DFT results

Compound	Symmetry	Case	Theory	Result
monoclinic CsCo2TaSe6	C2, no. 5	non-spin-polarized	DFT (r2SCAN)	atomic volume 27.8 Å3/atom
cubic Ba3PbS	Pm-3m, no. 221	-	r2SCAN with spin-orbit coupling	signed inversion gap at the r2SCAN level (positive if normal, negative if inverted) -0.56 eV
ScAu2Al	Fm-3m	-	DFT (r2SCAN)	atomic volume 17.6 Å3/atom
orthorhombic tantalum monoboride (TaB)	Pnma, no. 62	-	PBEsol, fully quasi-harmonic	direction-averaged CLTE (PBEsol, full QHA, T = 300 K) 5.0 ×10⁻⁶ K⁻¹